Calculated properties

We ran DFT-LDA on InGa3NAs3 (Pm, no. 6) (under biaxial strain of +3% in the (010) plane, other dimensions fixed) and found that its density of states within about 0.2 eV of the Fermi level is 0.082 states/eV per atom, its energy relative to the unstrained cell is 21.74 meV/atom and its mean in-plane stress, positive in tension is 5.337 GPa.
We ran HSE on Co2FeAl (Fm-3m) (-2.4% uniaxial strain along [001]) (remark: without LO-TO splitting) and found that its highest zone-center phonon frequency is 362 cm-1.